With r²SCAN, we obtain for N2 Nb1 Re2 (space group P6₃/mmc, hexagonal) a ρ of 14.65 g/cc, an energy relative to competing phases of 68 meV per atom, a cohesive energy of the solid of 6.77 eV per atom and a density of states at the Fermi level of 0.22 per eV per atom.
Calculations on Al3 Cu1 La1 (001) (space group P4/nmm, tetragonal) with r²SCAN yield a workfunction of 2.69 eV.
Calculations on Cu27 Pb2 Sb4 Sn24 (space group C2/m, monoclinic) with r²SCAN yield a rigidity modulus of 32 GPa and a Young's modulus E of 84 GPa.
Calculations on chalcopyrite BeSiAs2 (space group I-42d) with r²SCAN yield a rigidity modulus of 64 GPa and a Young's modulus E of 153 GPa.
Calculations on Ac2 Se1 Si1 (space group I4₁/amd, tetragonal) with HSE yield a calculated band-gap energy of 0.00 eV.
With r²SCAN, we obtain for Al24 Ge5 O48 Tc1 (space group P2/m, monoclinic) a bulk modulus B of 191 GPa.
With r²SCAN, we obtain for Ag1 Sc2 Zn1 (space group Fm3̄m, cubic) a ρ of 5.67 g/cc, an energy relative to competing phases of 13 meV per atom, a cohesive energy of the solid of 3.42 eV per atom and a density of states at the Fermi level of 0.71 per eV per atom.
Calculations on Ba2 In2 O5 (space group Pbam, orthorhombic) with r²SCAN yield a ρ of 6.59 g/cc, an energy relative to competing phases of 17 meV per atom and a cohesive energy of the solid of 4.87 eV per atom.